DFT (r2SCAN) gives ordered CaIrGe0.5Si0.5 [P4mm, No. 99] an interband ε2 (3 eV) of 7.8 and an interband ε2 (5 eV) of 6.6.
DFT (r2SCAN) gives BaPd2Ge2 [I4/mmm, No. 139] an interband ε2 (3 eV) of 5.3 and an interband ε2 (5 eV) of 7.2.
DFT (r2SCAN) predicts that HfGa2 [Imma, No. 74] has an interband ε2 (0.5 eV) of 54, an interband ε2 (0.75 eV) of 45, an interband ε2 (1 eV) of 37, an interband ε2 (1.25 eV) of 36, an interband ε2 (1.5 eV) of 32 and an interband ε2 (2 eV) of 27.
r²SCAN+rVV10 gives rock salt cerium antimonide an interband ε2 (0.5 eV) of 3.2, an interband ε2 (0.75 eV) of 4.1, an interband ε2 (1 eV) of 9.8, an interband ε2 (1.25 eV) of 11, an interband ε2 (1.5 eV) of 13 and an interband ε2 (2 eV) of 11.
DFT (r2SCAN) gives Sc4Rh2PdZn [R-3m, No. 166] an interband ε2 (3 eV) of 9.0 and an interband ε2 (5 eV) of 13.
DFT (r2SCAN) gives Hf2Ir3Al [P63/mmc, No. 194] an interband ε2 (0.5 eV) of 59, an interband ε2 (0.75 eV) of 41, an interband ε2 (1 eV) of 27, an interband ε2 (1.25 eV) of 35, an interband ε2 (1.5 eV) of 36 and an interband ε2 (2 eV) of 22.
DFT (r2SCAN) predicts that Ca4GaSi3 [Pmm2, No. 25] has an interband ε2 (0.5 eV) of 4.8, an interband ε2 (0.75 eV) of 5.1, an interband ε2 (1 eV) of 8.6, an interband ε2 (1.25 eV) of 11, an interband ε2 (1.5 eV) of 9.3 and an interband ε2 (2 eV) of 12.
DFT (r2SCAN) gives Ni5RuAl6 [Cmmm, No. 65] an interband ε2 (3 eV) of 9.6 and an interband ε2 (5 eV) of 11.
DFT (r2SCAN) gives LaMgZn2Ge2 [P-3m1, No. 164] an interband ε2 (0.5 eV) of 27, an interband ε2 (0.75 eV) of 23, an interband ε2 (1 eV) of 25, an interband ε2 (1.25 eV) of 24, an interband ε2 (1.5 eV) of 22 and an interband ε2 (2 eV) of 21.
DFT (r2SCAN) gives RuIrPdPt [P4mm, No. 99] an interband ε2 (0.5 eV) of 211, an interband ε2 (0.75 eV) of 149, an interband ε2 (1 eV) of 97, an interband ε2 (1.25 eV) of 71, an interband ε2 (1.5 eV) of 58 and an interband ε2 (2 eV) of 29.
r²SCAN+rVV10 gives Ag3Te2Cl2 [C2/m, No. 12] an interband ε2 (0.5 eV) of 5.7, an interband ε2 (0.75 eV) of 2.2, an interband ε2 (1 eV) of 2.7, an interband ε2 (1.25 eV) of 4.5, an interband ε2 (1.5 eV) of 5.1 and an interband ε2 (2 eV) of 2.8.
r²SCAN+rVV10 predicts that Y2Sc2BiSb [I4mm] has an interband ε2 (3 eV) of 13 and an interband ε2 (5 eV) of 9.7.
r²SCAN+rVV10 predicts that La5Sn2OSe [P4/mmm, No. 123] has an interband ε2 (3 eV) of 9.2 and an interband ε2 (5 eV) of 8.9.
r²SCAN+rVV10 gives CoSeI [Pmmn, No. 59] an interband ε2 (0.5 eV) of 12, an interband ε2 (0.75 eV) of 8.0, an interband ε2 (1 eV) of 10, an interband ε2 (1.25 eV) of 8.2, an interband ε2 (1.5 eV) of 8.8 and an interband ε2 (2 eV) of 12.
DFT (r2SCAN) gives Pd4Au3Pb [I4/mmm, No. 139] an interband ε2 (3 eV) of 9.8 and an interband ε2 (5 eV) of 6.4.
DFT (r2SCAN) predicts that LaRhAg [Cmcm, No. 63] has an interband ε2 (0.5 eV) of 45, an interband ε2 (0.75 eV) of 40, an interband ε2 (1 eV) of 35, an interband ε2 (1.25 eV) of 31, an interband ε2 (1.5 eV) of 24 and an interband ε2 (2 eV) of 18.
DFT (r2SCAN) predicts that LaCu4In8 [I4/mmm] has an interband ε2 (3 eV) of 12 and an interband ε2 (5 eV) of 4.7.
DFT (r2SCAN) predicts that LaAu3Al2 [Cmcm, No. 63] has an interband ε2 (3 eV) of 14 and an interband ε2 (5 eV) of 6.2.
DFT (r2SCAN) predicts that HfTi2AlC [P4/mmm] has an interband ε2 (0.5 eV) of 21, an interband ε2 (0.75 eV) of 19, an interband ε2 (1 eV) of 18, an interband ε2 (1.25 eV) of 16, an interband ε2 (1.5 eV) of 13 and an interband ε2 (2 eV) of 20.
r²SCAN+rVV10 predicts that NbBS [R-3m, No. 166] has an interband ε2 (0.5 eV) of 28, an interband ε2 (0.75 eV) of 29, an interband ε2 (1 eV) of 18, an interband ε2 (1.25 eV) of 9.5, an interband ε2 (1.5 eV) of 8.0 and an interband ε2 (2 eV) of 10.
DFT (r2SCAN) gives BaAl3 [P63/mmc, No. 194] an interband ε2 (0.5 eV) of 60, an interband ε2 (0.75 eV) of 20, an interband ε2 (1 eV) of 11, an interband ε2 (1.25 eV) of 12, an interband ε2 (1.5 eV) of 15 and an interband ε2 (2 eV) of 17.
DFT (r2SCAN) gives VB3 [Amm2, No. 38] an interband ε2 (3 eV) of 14 and an interband ε2 (5 eV) of 9.0.
DFT (r2SCAN) predicts that NiRhCuGe [F-43m] has an interband ε2 (3 eV) of 11 and an interband ε2 (5 eV) of 7.9.
DFT (r2SCAN) predicts that HfRhPt2 [P4/mmm, No. 123] has an interband ε2 (3 eV) of 30 and an interband ε2 (5 eV) of 11.